{"compound": "(2×2) phase of fcc-site O on Ir(111) at 1/4 ML coverage", "system": "reacted PCl3 (split into Cl2P (on Ir and O) and Cl (on Ir)), coverage = 0.98/nm2", "method": "r2SCAN on r2SCAN+rVV10 geometries", "remark": "other products may be lower", "work function with the adsorbate [eV]": 5.67}
{"compound": "bare TiN(100)", "system": "intact adsorbed SiMe3Cl, coverage 0.86 per nm²", "method": "r2SCAN on r2SCAN+rVV10 geometries", "remark": "at best metastable, as a reacted form is lower", "work function with the adsorbate [eV]": 2.13}
{"compound": "adsorbate-free Cu(111)", "system": "intact adsorbed CN, coverage = 1.14/nm2", "method": "r2SCAN on r2SCAN+rVV10 geometries", "work function with the adsorbate [eV]": 5.57}
{"compound": "Ru(0001)-(1×1)-H with H in all fcc hollows", "system": "reacted COS (turned into CHOS (with H from the slab, on Ru)), coverage = 0.99/nm2", "method": "r2SCAN on r2SCAN+rVV10 geometries", "remark": "other products may be lower", "work function with the adsorbate [eV]": 5.14}
{"compound": "bare Mo(110)", "system": "adsorbed atomic H, coverage 0.89 per nm²", "method": "r2SCAN on r2SCAN+rVV10 geometries", "work function with the adsorbate [eV]": 4.63}
{"compound": "adsorbate-free W(110)", "system": "adsorbed product of the step Ti(NMe2)4 → Ti(NMe2)3* + NMe2*, coverage = 0.88/nm2", "method": "r2SCAN on r2SCAN+rVV10 geometries", "remark": "the product may have lower forms", "work function with the adsorbate [eV]": 3.22}
{"compound": "adsorbate-free Al(111)", "system": "intact adsorbed NH3, coverage = 0.91/nm2", "method": "r2SCAN on r2SCAN+rVV10 geometries", "work function with the adsorbate [eV]": 3.29}
{"compound": "clean NiAl(110)", "system": "intact adsorbed MoO2Cl2, coverage = 1.08/nm2", "method": "r2SCAN on r2SCAN+rVV10 geometries", "work function with the adsorbate [eV]": 5.17}
{"compound": "bare Pt(111)", "system": "adsorbed product of the step SiMe3(NMe2) → SiMe3* + NMe2*, coverage 0.94 per nm²", "method": "r2SCAN on r2SCAN+rVV10 geometries", "remark": "the program warned about the relaxation's electronic state; the product may have lower forms", "work function with the adsorbate [eV]": 4.53}
{"compound": "clean Si-Co-Si trilayer-terminated CoSi2(111)", "system": "intact adsorbed HfCp(NMe2)3, coverage = 0.91/nm2", "method": "r2SCAN on r2SCAN+rVV10 geometries", "work function with the adsorbate [eV]": 3.18}
{"compound": "clean RuAl(110)", "system": "intact adsorbed HBr, coverage = 1.00/nm2", "method": "r2SCAN on r2SCAN+rVV10 geometries", "remark": "at best metastable, as a reacted form is lower", "work function with the adsorbate [eV]": 4.26}
{"compound": "clean (010) face of orthorhombic NiSi (Pnma, shortest axis b)", "system": "intact adsorbed Si2H6, coverage = 0.89/nm2", "method": "r2SCAN on r2SCAN+rVV10 geometries", "remark": "the thin slab distorts; the surface is metastable, as it has a lower form; at best metastable, as a reacted form is lower", "work function with the adsorbate [eV]": 4.62}
{"compound": "adsorbate-free cubic-phase TaN(100) with structural distortion", "system": "reacted HF (split into F (on Ta) and H (on Ta)), coverage = 0.65/nm2", "method": "r2SCAN on r2SCAN+rVV10 geometries", "remark": "the thin slab distorts; the surface is metastable, as it has a lower form; other products may be lower", "work function with the adsorbate [eV]": 3.76}
{"compound": "adsorbate-free Rh(111)", "system": "intact adsorbed SiH(NMe2)3, coverage = 1.01/nm2", "method": "r2SCAN on r2SCAN+rVV10 geometries", "remark": "partly dissociated, with a bond stretched by over 18%; at best metastable, as a reacted form is lower", "work function with the adsorbate [eV]": 3.80}